r2SCAN+rVV10//rev-vdW-DF2 gives the surface reaction AlCl3(ads) → AlCl2(ads) + Cl(ads) on Al/Ir-terminated IrAl(110) initially covered with PF3 at 2.9 per nm² (1.02 nm² cell) (remark: the same calculation in rev-vdW-DF2 missed its lab check on clean surfaces' barriers) an ETS − EIS, with the adsorbed reactant as initial state of 0.37 eV and an apparent activation barrier, referenced to the gas-phase reactant of -2.03 eV.
DFT (r2SCAN) gives Ta_Ni substitutional defect in amorphous Ni50Zr50 (mean over sites) (remark: this method missed its lab check; a learned potential made the glass; only 1 site gave a value; sites were chosen for an easy hop of the host's atom) a difference in vacancy-mediated diffusion activation energy from Ni self-diffusion, taken as barrier difference less vacancy binding energy of -0.22 eV.
r2SCAN ΔSCF on r2SCAN+rVV10 geometries predicts that a surface N atom (bonded to 2 H, and to Si of the adsorbate; donating an H bond to N; 1.3 Å above the adsorbate-free surface's top heavy atom) beside reacted Si2H6 (split into H5NSi (with NH2 from the slab, with no bond to the surface) and SiH3 (on Si)) on Si(100)-(2×1), with one NH2 and one H on each dimer, and every NH2 on the same side of the row (coverage 0.85 per nm²) (remark: its lab check passed, but had no case like this; other products may be lower) has a binding energy Eb of the nitrogen 1s level with respect to the vacuum level of the surface without adsorbates (calibrated to one measured line) of 402.39 eV.
DD-PBE0 on HSE06 geometries gives a pair made of sulfur on the oxygen site and carbon on the oxygen site (S_O–C_O) in quartz (SiO2) in P3221, trigonal (charge +1, spin 1/2, about C1 symmetry, nucleus: O with 2 Si at 1.58 to 1.63 Å, 3.98 Å from the atom with the most spin) an isotropic part of the ¹⁷O hyperfine tensor of -4.95 MHz, an A_dip(¹⁷O) (A∥ = A_iso + 2A_dip) of -1.91 MHz, a CQ(¹⁷O) of -5.49 MHz and a net unpaired spin inside the atomic Voronoi polyhedron of 0.010 electrons.
DFT (r2SCAN) predicts that an O atom (bonded to 2 In and 2 Zn; 3.95 Å from the defect) at interstitial H (charge -1; as a hydroxyl; nearest metals Zn at 2.3 Å, Zn at 2.4 Å, In at 2.4 Å, Zn at 2.5 Å and Ga at 3.3 Å) in amorphous phase of In-Ga-Zn-O with 2:1:2 cation stoichiometry (remark: not checked against measurements; a learned potential made the glass; it may ionize in a larger cell; metals trap two of the electrons, and in HSE06 such forms are almost never as stable as charge +1; without the cell's charged background, about 0.2 eV higher per unit of positive charge; with the core hole its sign may differ) has an initial-state chemical shift of the O 1s binding energy from its mean in the defect-free film of 0.30 eV and an initial-state O 1s core-level binding energy shift relative to the same atom in the defect-free structure of 0.18 eV.
r2SCAN ΔSCF on r2SCAN+rVV10 geometries gives a Cl atom (in Cl5W; bonded to W, and to Hf of the surface) of reacted WCl6 (split into Cl5W (on Hf and O) and Cl (on Hf)) on amorphous HfO2 surface at a coverage of 6.7 OH per nm² (coverage 0.84 per nm²) (remark: its lab check passed, but had no case like this; one small patch, and a learned potential made the glass; other products may be lower) a binding energy Eb of the chlorine 2p3/2 level with respect to the vacuum level of the surface without adsorbates (calibrated to one measured line) of 203.85 eV.
B2GP-PLYP-D3(BJ)//ωB97X-D3(BJ) predicts that the gas-phase ion-pair formation e⁻ + SiCl2(NMe2)2 → SiCl2(NMe2)⁻ + NMe2⁺ (rearranged) + e⁻ (remark: not checked against measurements) has a 0 K thermochemical threshold energy of 7.70 eV.
LAK on r2SCAN geometries gives an O atom (of a hydroxyl; neighbours In at 2.29 Å (which has 6 O), In at 2.40 Å (6 O), In at 2.44 Å (6 O); H at 0.981 Å; 0.98 Å from the defect) at interstitial H (charge +1; as a hydroxyl; nearest metals In at 2.5 Å, In at 2.7 Å, In at 2.9 Å, In at 3.2 Å and In at 3.3 Å) in amorphous In-Ga-O with In:Ga = 3:1 (remark: such values missed their lab check; a learned potential made the glass) a nuclear quadrupole coupling constant C_Q of ¹⁷O of -5.81 MHz and a quadrupole asymmetry parameter η of 0.47.